Calculated properties

compound, system, theory, remark, "ionisation energy (from the bulk band edge, mean of both faces) [eV]"
freestanding (-111)-oriented monoclinic HfO2 (P21/c) thin film with a thickness of 5 cation layers, with 4 NH in place of 4 O per face in a 44 Å² surface unit cell, one-shot HSE06 on r2SCAN+rVV10 orbitals and geometries, this method missed its lab check; sensitive to the arrangement of H; the k-mesh can miss a band edge, 6.11
a free-standing (010) film of 6 cation layers cut from monoclinic (P21/c) Hf0.5Zr0.5O2, "Hf and Zr in alternate planes, with 2 HCl taken up on each face per 27 Å² cell", one-shot HSE06 on r2SCAN+rVV10 orbitals and geometries, this method missed its lab check; sensitive to the arrangement of H; the k-mesh can miss a band edge, 9.21